Calculated properties

- tetragonal In6GaAs7 in I-4m2, no. 119: DFT (LDA) calculated gap between filled and empty levels 0.000 eV
- cubic YCu4In in F-43m, no. 216, Pb on the In site, site fraction 1/8: DFT (r2SCAN) calculated gap between filled and empty levels 0.000 eV
- MgV2O2F6 in C2, neutral O interstitial, 33-atom cell: DFT-PBEsol calculated gap between filled and empty levels 0.023 eV
- orthorhombic InGa2AlP4 in Pmm2, no. 25, neutral antisite P on the In sublattice, periodic cell with 32 atoms: hybrid DFT (HSE06) (remark: doubtful) calculated gap between filled and empty levels 0.529 eV
- monoclinic YLuGe2O7 in C2, no. 5, neutral Ge vacancy defect, periodic cell with 33 atoms: DD-RSH-CAM calculated gap between filled and empty levels 4.665 eV, net spin moment of the cell 4 μB, largest spin moment on one atom 0.994 μB
- trigonal ordered In0.25Al0.75As in P3m1, no. 156, neutral As vacancy defect (site 2 of 4), periodic cell with 32 atoms: PBEsol+D3 (remark: doubtful: the moment doesn't fit the electron count, so bands are partly filled on this k-mesh) calculated gap between filled and empty levels 0.000 eV
- monoclinic Ag2In2SO3 in Pm, no. 6, neutral Ag vacancy defect (next to 1 O and 1 S), periodic cell with 32 atoms: DFT-PBEsol calculated gap between filled and empty levels 0.000 eV
- tetragonal ordered Ge0.25Si0.75 in P-4m2, no. 115, neutral Si vacancy defect (site 5 of 5), periodic cell with 48 atoms: hybrid DFT (HSE06) calculated gap between filled and empty levels 0.000 eV
- hexagonal Y8CoIn3 in P63mc, no. 186, neutral O interstitial defect, periodic cell with 24 atoms: vdW-DF3-opt1 calculated gap between filled and empty levels 0.000 eV
- trigonal Mg2BeCd3Te6 in P3m1, no. 156, neutral antisite Te on the Be sublattice, periodic cell with 48 atoms: SCAN calculated gap between filled and empty levels 0.188 eV
- hexagonal GaTe, Cd on the Te site, site fraction 1/16: vdW-DF3-opt1 calculated gap between filled and empty levels 0.000 eV
- orthorhombic SrMgSi in Pnma, no. 62, Sc on the Sr site, site fraction 1/16: vdW-DF-cx calculated gap between filled and empty levels 0.000 eV
- monoclinic Sr2GeO4 in P21/c, no. 14, Rb on the Sr site (8-fold site), site fraction 1/8: DD-RSH-CAM calculated gap between filled and empty levels 4.820 eV, net spin moment of the cell 1 μB, largest spin moment on one atom 0.498 μB
- tetragonal HgCr2O4 in I41/amd, no. 141, neutral H interstitial defect, periodic cell with 28 atoms: DFT (LDA) calculated gap between filled and empty levels 0.000 eV
- rhombohedral ZnPbF6 in R-3, no. 148, Au on the Zn site, site fraction 1/4: DD-PBE0 calculated gap between filled and empty levels 3.640 eV, net spin moment of the cell 1 μB, largest spin moment on one atom 0.781 μB
- rhombohedral SnGe2Si4 in R3m, no. 160, neutral Si vacancy defect (site 2 of 8), periodic cell with 42 atoms: TM calculated gap between filled and empty levels 0.000 eV
- In3Al3P2As4 in P3m1, neutral As-on-In antisite (site 2 of 3), 48-atom cell: DFT-PBEsol calculated gap between filled and empty levels 0.182 eV
- NaNbO3 in Pmc21, neutral O vacancy (site 2 of 4), 40-atom cell: MS-PBEl calculated gap between filled and empty levels 0.000 eV
- Hf2Se3Te in P2/m: HSE06+D3(BJ) calculated gap between filled and empty levels 0.000 eV
- trigonal Sn2GeSSe5 in P3m1, no. 156, Si on the Sn site (site 1 of 2), site fraction 1/8: vdW-DF calculated gap between filled and empty levels 0.162 eV
- rhombohedral Ag3VS3Se in R3m, no. 160, neutral native Ag interstitial, periodic cell with 32 atoms: hybrid DFT (HSE06) calculated gap between filled and empty levels 1.370 eV, net spin moment of the cell 1 μB, largest spin moment on one atom 0.987 μB
- In3AlP2As2 in P3m1, neutral As vacancy (next to 4 In), 32-atom cell: sX-LDA calculated gap between filled and empty levels 0.000 eV
- monoclinic In3GaN2As2 in Cm, no. 8, neutral antisite In on the Ga sublattice, periodic cell with 48 atoms: PBEsol+D3(BJ) calculated gap between filled and empty levels 0.000 eV
- trigonal BiSb5Se3Te6 in P3m1, no. 156, neutral antisite Se on the Te sublattice (site 5 of 6), periodic cell with 45 atoms: rev-vdW-DF2 calculated gap between filled and empty levels 0.028 eV
- monoclinic Sc3In2AlN6 in P2/m, no. 10, C on the N site (next to 4 In and 2 Sc), 16.7% C substitution: hybrid DFT (HSE06) calculated gap between filled and empty levels 0.000 eV
- orthorhombic CaLaCuSe2Te in Cmcm, no. 63, As on the Te site, site fraction 1/6: hybrid DFT (HSE06) calculated gap between filled and empty levels 0.000 eV
- cubic antiperovskite Sr3SnO, Se on the Sn site, site fraction 1/8: DFT-PBEsol (remark: doubtful: the moment doesn't fit the electron count, so bands are partly filled on this k-mesh) calculated gap between filled and empty levels 0.000 eV
- trigonal InAl3P2As2 in P3m1, no. 156, Te on the P site (next to 1 Al and 3 In), site fraction 1/18: hybrid DFT (HSE06) calculated gap between filled and empty levels 0.000 eV
- tetragonal Cu2ZnSnS4 in I-4, no. 82, I on the S site, 12.5% I substitution: DFT-PBEsol calculated gap between filled and empty levels 0.000 eV
- orthorhombic In3Ga2AlSb6 in Pmm2, no. 25, Ge on the Sb site (site 5 of 6), site fraction 1/12: SG4 calculated gap between filled and empty levels 0.000 eV
- CuInAl4O8 in F-43m: SOGGA11-X calculated gap between filled and empty levels 3.985 eV
- monoclinic In2Ga2PSb3 in Cm, no. 8: DFT-PBEsol calculated gap between filled and empty levels 0.000 eV